Simulation summary

LAK run on TaIr₂Ga [No. 139] finished: N(E) within ~0.2 eV of E_F = 0.132 states/eV per atom
hybrid DFT (HSE06) run on InGeSb₂ [No. 166], cell parameters taken from InSnSb₂ finished: N(E) within ~0.2 eV of E_F = 0.520 states/eV per atom, average electron speed at the Fermi level = 9.488 10⁵ m/s
hybrid DFT (HSE06) run on TaPt3 [Pm-3m] finished: N(E) within ~0.2 eV of E_F = 0.981 states/eV per atom, average electron speed at the Fermi level = 3.005 10⁵ m/s
hybrid DFT (HSE06) run on Cd4SSe2Te [R3m] finished: N(E) within ~0.2 eV of E_F = 0.107 states/eV per atom